YAG (YAG) in Ia3̄d, No. 230, Re replacing Y (Re_Y)
functional: DD-RSH-CAM
remark: spin-orbit coupling matters here, and is left out; less sure for a partly filled d or f shell; the host's gap may be too wide
(2+/3+) level relative to the valence band maximum: 2.13 eV
(2+/3+) level's depth below the conduction band minimum: 5.95 eV
(+/2+) level relative to the valence band maximum: 3.29 eV
(+/2+) level's depth below the conduction band minimum: 4.79 eV
(0/+) level relative to the valence band maximum: 5.07 eV
(0/+) level's depth below the conduction band minimum: 3.01 eV

rutile tin dioxide in P4₂/mnm, No. 136, Be replacing Sn (Be_Sn)
functional: hybrid DFT (HSE06)
remark: the host's gap may be too narrow
(+/2+) level relative to the valence band maximum: 1.01 eV

zinc oxide, Cu–vacancy defect pair (Cu_Zn–V_O), overall spin moment 0 μB when the defect charge is +1, 1 μB when it is 0
functional: HISS
remark: one charge is never the lowest (negative U); this method missed its lab check
(0/+) level relative to the valence band maximum: 2.95 eV
(0/+) level's depth below the conduction band minimum: 0.52 eV

ZrSiO4 in I41/amd, interstitial H, net spin 0 μB at charge +1 and 1 μB at charge 0
functional: HISS
remark: one charge is never the lowest (negative U); this method missed its lab check
(0/+) level relative to the valence band maximum: 6.38 eV
(0/+) level's depth below the conduction band minimum: 1.04 eV

cadmium telluride, Cu replacing Cd (Cu_Cd), overall spin moment 1 μB when the defect charge is 0, 0 μB when it is -1
functional: hybrid DFT (HSE06)
(-/0) level relative to the valence band maximum: 0.22 eV
(-/0) level's depth below the conduction band minimum: 1.29 eV
expt.: CdTe (F-43m): defect level above the valence band = 0.15 eV (for Cu, acceptor, photoluminescence), defect level above the valence band = 146 meV (for Cu, acceptor on Cd site, 1s3/2 ground state)

alpha-gallium oxide, Au at an interstitial site (Auᵢ)
functional: r2SCAN with HSE06 band edges
remark: a lower state may be missing; spin-orbit coupling matters here, and is left out; less sure for a partly filled d or f shell; a charge may not be stable; the host's gap may be too narrow; the guest may have taken a host atom's site
(+/2+) level relative to the valence band maximum: 2.37 eV
(+/2+) level's depth below the conduction band minimum: 2.27 eV

tetragonal BaTiO3 in P4mm, Ir on Ba's site
functional: hybrid DFT (HSE06)
remark: the perfect host is probably unstable at 0 K; spin-orbit coupling matters here, and is left out; less sure for a partly filled d or f shell; an unsure finite-size correction; the host's gap is unsure
(4+/5+) level relative to the valence band maximum: 0.43 eV
(4+/5+) level's depth below the conduction band minimum: 2.92 eV

rhombohedral LaAlO3 in R-3c, Ni on Al's site, in its lowest form at each charge
functional: DFT (r2SCAN)
remark: not checked against measurements
(-/0) level relative to the valence band maximum: 1.26 eV

α-calcium fluoride, C replacing F (C_F)
functional: hybrid DFT (HSE06)
remark: the host's gap may be too narrow
(2+/3+) level relative to the valence band maximum: 3.67 eV
(2+/3+) level's depth below the conduction band minimum: 5.78 eV
(+/2+) level relative to the valence band maximum: 4.10 eV
(+/2+) level's depth below the conduction band minimum: 5.35 eV
(2-/-) level relative to the valence band maximum: 8.23 eV
(2-/-) level's depth below the conduction band minimum: 1.21 eV

cubic yttrium oxide, Al–N defect pair (Al_Y–N_O), lowest-energy configuration for each charge state
functional: hybrid DFT (HSE06)
remark: not checked against measurements
(0/2+) level relative to the valence band maximum: 2.28 eV
∂(ε(+2/0) − E_VBM)/∂P: -21 meV/GPa
pressure coefficient of EC − ε(+2/0): 50 meV/GPa

Ga adatom on a freestanding 2H-MoTe₂ monolayer
functional: rev-vdW-DF2
remark: such values missed their lab check
(0/+) level relative to the valence band maximum: 0.80 eV
(0/+) level's depth below the conduction band minimum: 0.31 eV
ε(+1/0) − E_vac: -4.28 eV
(-/0) level relative to the valence band maximum: 1.38 eV
(-/0) level's depth below the conduction band minimum: -0.27 eV
ε(0/-1) − E_vac: -3.70 eV

aluminum nitride, C–C defect pair (C_N–C_N), lowest-energy configuration for each charge state
functional: hybrid DFT (HSE06)
remark: the spin is unsure; not checked against measurements
(0/2+) level relative to the valence band maximum: 1.43 eV
∂(ε(+2/0) − E_VBM)/∂P: -19 meV/GPa
pressure coefficient of EC − ε(+2/0): 63 meV/GPa

alpha-quartz germanium dioxide, vacancy on the Ge sublattice (V_Ge), spin state with total moment 0 μB for defect charge 0 and 1 μB for defect charge -1, metastable form of the defect at charge -1
functional: hybrid DFT (HSE06)
remark: one charge is never the lowest (negative U)
(-/0) level relative to the valence band maximum: 5.11 eV
(-/0) level's depth below the conduction band minimum: 0.48 eV

4H-silicon carbide, Sc–O defect pair (Sc_Si–Oᵢ), lowest-energy configuration for each charge state
functional: hybrid DFT (HSE06)
remark: not checked against measurements
(-/0) level relative to the valence band maximum: 1.16 eV
∂(ε(0/-1) − E_VBM)/∂P: 2 meV/GPa
pressure coefficient of EC − ε(0/-1): 0 meV/GPa

wurtzite BeO in P63mc, interstitial Cr
functional: r2SCAN with HSE06 band edges
remark: a lower state may be missing; less sure for a partly filled d or f shell; the host's gap may be too narrow; the guest may have taken a host atom's site
(-/+) level relative to the valence band maximum: 7.01 eV
(-/+) level's depth below the conduction band minimum: 2.56 eV
(2-/-) level relative to the valence band maximum: 8.02 eV
(2-/-) level's depth below the conduction band minimum: 1.55 eV

monoclinic hafnium oxide, Mg–Ti defect pair (Mg_Hf–Ti_Hf), spin state with total moment 0 μB for defect charge 0 and 1 μB for defect charge -1, metastable form of the defect at charge -1
functional: DD-r2SCAN
remark: one charge is never the lowest (negative U)
(-/0) level relative to the valence band maximum: 4.03 eV
(-/0) level's depth below the conduction band minimum: 2.55 eV